Simulation summary

Within transition-state theory with Eckart tunneling on PBE0-D3(BJ)//ωB97X-D3(BJ), the gas-phase silylation Ni(CH2CHCH2)2 + SiH4 → Ni(CH2CHCH2)(SiH3) + CH3CHCH2 (remark: not checked against measurements) is found to have a log10 of the rate constant in cm³ molecule⁻¹ s⁻¹ (100 °C, high-pressure limit) of -21.1, a log10 of the rate constant in cm³ molecule⁻¹ s⁻¹ (200 °C, high-pressure limit) of -19.3, a log10 of the rate constant in cm³ molecule⁻¹ s⁻¹ (300 °C, high-pressure limit) of -18.1 and a log10 of the rate constant in cm³ molecule⁻¹ s⁻¹ (400 °C, high-pressure limit) of -17.3.
A Zn atom (neighbours O at 1.94, 1.94, 1.99 and 2.14 Å; nearest metal Ga at 2.80 Å; 3.04 Å from the defect) at an O vacancy holding one H (charge 0; as H on metal; the missing O was bonded to 1 Ga and 2 Zn; nearest metals Ga at 1.8 Å, Zn at 1.9 Å, Zn at 2.1 Å, Zn at 3.0 Å and Ga at 3.4 Å) in amorphous Ga-Zn-O with Ga:Zn = 1:2 was studied in HSE06 on r2SCAN geometries (remark: a learned potential made the glass; this form is never the stable one in HSE06), where its net s spin on the atom (in its PAW sphere) equals 0.002 electrons, its net p spin on the atom (in its PAW sphere) equals 0.003 electrons and its net d spin on the atom (in its PAW sphere) equals 0.001 electrons.
Within ωB97M-V/SMD//B3LYP-D4, Si nitride Si-N bond cleavage by H2PO4⁻ (SiF3-NHSiH3 cluster, aqueous phase) (3 additional explicit H₂O, etchant at 1 mol L⁻¹, associative reaction path) (remark: this method missed its lab check) is found to have an electronic energy of the reactant complex relative to the separated reactants of -36.1 kJ/mol, an electronic energy of the first transition state relative to the separated reactants (Si-O forms) of -32.6 kJ/mol, an electronic energy of the first intermediate relative to the separated reactants (adduct) of -82.7 kJ/mol, an electronic energy of the second transition state relative to the separated reactants (2 H transfers) of -38.7 kJ/mol, an electronic energy of the second intermediate relative to the separated reactants (adduct) of -80.8 kJ/mol and an electronic energy of the third transition state relative to the separated reactants (Si-O forms and H transfer) of -60.0 kJ/mol.
The reaction [C2H3O2]* + AlMe2(OiPr) → Me* + [C2H3O2]AlMe(OiPr)* (AlMe2(OiPr) = isopropoxodimethylaluminium) at a full inhibitor layer of acetic acid (bound by AcOH + OH* → C2H3O2* + H2O; 5.4 per nm²), less one molecule per cell, on a-Al2O3 (7.2 OH/nm²) (surface cell area 1.11 nm², p = 10 Pa) was studied in transition-state theory on HSE06-D3(BJ)//r2SCAN+rVV10 (remark: not checked against measurements; an unconfirmed saddle; one patch of a glass that a learned potential made; the reference layer relaxed to a lower form; the slab has a lower form; with estimated vibrations), where its log10 of the rate constant of the reaction from the adsorbed state in s⁻¹ (250 °C) equals -6.0.
Within ωB97M-V//ωB97X-D3(BJ), the gas-phase ion-pair formation e⁻ + Pt(CO)3(NH3) → Pt(CO)2(NH3)⁻ (as loosely held pieces) + CO⁺ + e⁻ (remark: not checked against measurements) is found to have a thermochemical threshold energy at 0 K of 14.27 eV.
The etch step (*O)2(*SiCl)SiCl + HCl(g) → (*O)(*SiCl)SiCl2 + *OH (HCl breaking the Si-O back bond; O inserted in two of its back bonds) on dimerized Si(100)-(2×1) with one terminal Si-Cl bond per dimer atom (periodic slab with a lateral area of 1.18 nm²) was studied in transition-state theory on HSE06-D3(BJ)//r2SCAN+rVV10 with a ωB97M-V cluster correction (remark: r2SCAN+rVV10 missed its lab check on barriers), where its log10 of the rate of crossing the barrier in s⁻¹ (from the gas at 1 Torr, per free site, 25 °C) equals -22.2, its log10 of the rate of crossing the barrier in s⁻¹ (from the gas at 1 Torr, per free site, 250 °C) equals -11.6, its log10 of the rate of crossing the barrier in s⁻¹ (from the gas at 1 Torr, per free site, 600 °C) equals -5.8, its log10 of the rate constant of crossing the barrier in s⁻¹ (from the adsorbed state, 25 °C) equals -16.5 and its log10 of the rate constant of crossing the barrier in s⁻¹ (from the adsorbed state, 250 °C) equals -5.0.
interstitial H near the interface of Al2O3 on As-terminated In0.5Ga0.5As(001) (depth 1.2 Å in In0.5Ga0.5As from interface 2, bottom In0.5Ga0.5As(001) face (As-terminated) in contact with Al2O3, As coordination 1 at charge +1 and 1 at charge -1) was studied in HISS (remark: one site in one model; a metastable level in HSE06; includes a wider rearrangement of the stack; the same calculation in HSE06 missed its lab check), where its transition level above valence band of In0.5Ga0.5As (0/-1) equals 0.46 eV.
F on C's site in C [Fd-3m] (charge +2, spin 1/2, about C3v symmetry, nucleus: C with 4 C at 1.47 to 1.57 Å, 1.47 Å from the atom with the most spin, mean of 3 alike) was studied in HSE06 hybrid DFT, where its principal ¹³C hyperfine value (smallest in size) equals -8.12 MHz, its principal ¹³C hyperfine value (middle in size) equals -11.4 MHz, its principal ¹³C hyperfine value (largest in size) equals -11.6 MHz and its core-polarization part of the isotropic ¹³C hyperfine coupling equals 1.51 MHz.
Within r2SCAN on r2SCAN+rVV10 geometries, an F atom (in C2F3O2; bonded to C; one of 3 alike) of reacted CF3COOH (split into C2F3O2 (on Si) and H (on N)) on a-Si3N4 with 4.3 NH2/nm² and 4.3 NH/nm² (θ = 0.86 nm⁻²) (remark: one small patch, and a learned potential made the glass; the surface is metastable, as it has a lower form; other products may be lower) is found to have a Bader charge of F (ground state) of -0.65 e, a Bader charge of F (with the core hole, counting its charge) of 0.08 e and an adsorbate's gain of Bader electrons with the core hole (which overstates the charge transfer) of 0.08.
the reaction CH2CO* → CH2* + CO* on Co(0001) was studied in rev-vdW-DF2 (remark: this method missed its lab check), where its activation barrier from the adsorbed reactant equals 0.06 eV and its energy of the transition state relative to the gas-phase reactant equals -1.38 eV.
Zr on Au's site at the top of the slip by 1/6[11-2] on (111) in gold [Fm-3m, no. 225] was studied in r2SCAN meta-GGA (remark: not checked against measurements), where its segregation energy (on the site nearest the fault plane, negative if bound) equals 0.048 eV, its segregation energy (on the lowest site near the fault, negative if bound) equals -0.003 eV and its change in the fault energy per 1% of sites (estimated for a dilute random solution) equals 3.8 mJ/m².
an extra Ca atom in amorphous InGaZnO4 (charge +2, Fermi level at mid-gap, mean over cells' lowest sites) was studied in DD-PBE0 on r2SCAN geometries (remark: not checked against measurements; a learned potential made the glass), where its solution energy (against a free Ca atom) equals -8.22 eV.
O diffusion along the coincidence interface of Cu(111) with bcc Ta(110) (matched at 14:10 surface cells, rotated by 10.2°, Ta strained by 3.1% and -2.7%) was studied in RPBE (remark: the same calculation in r2SCAN missed its lab check; an idealized interface), where its activation energy including any defect formation (along [-101]) equals 1.53 eV, its activation energy including any defect formation (along [1-21]) equals 1.53 eV, its activation energy in the easiest direction minus the bulk's equals 1.06 eV and its activation energy in the easiest direction minus the bulk's, plus the segregation energy equals -2.94 eV.
The band of the antisymmetric C-H stretch of CH3 bonded to C (the higher in wavenumber of 2 such; 2 modes per cell) at the reacting site after the step O-H* + Hf(MeCp)2Me(OMe) → O-Hf(MeCp)2(OMe)* + CH4 on low-cristobalite SiO2(101) (single-silanol coverage: 4.9 nm⁻²) (lateral cell size 1.6 nm²) was studied in GGA-PBEsol (remark: not checked against measurements; the product may have lower forms), where its infrared intensity (per cell, field normal to the surface) equals 0.7 km/mol.
Within LAK on r2SCAN geometries, an O atom (bonded to 3 In and 1 Zn at 2.08 to 2.45 Å) in amorphous In-Ga-Zn oxide (In:Ga:Zn = 2:1:1) (defect-free, quenched sample 6) (remark: such values missed their lab check; a learned potential made the glass) is found to have a quadrupole coupling C_Q of ¹⁷O of 4.18 MHz.
Within harmonic transition-state theory on r2SCAN+rVV10//rev-vdW-DF2, the reaction Ti(Cp)* → Ti(cyclo[CCHCHCHCH])* + H* on Si-terminated C54-TiSi2(111) (remark: the same calculation in rev-vdW-DF2 missed its lab check on barriers; the barrier may be too low, as DFT didn't follow the whole path) is found to have a log10 of the forward rate constant in s⁻¹ (200 °C) of -7.1, a log10 of the forward rate constant in s⁻¹ (300 °C) of -3.7, a log10 of the forward rate constant in s⁻¹ (400 °C) of -1.3 and a log10 of the backward rate constant in s⁻¹ (300 °C, per site at unit coverages) of 1.5.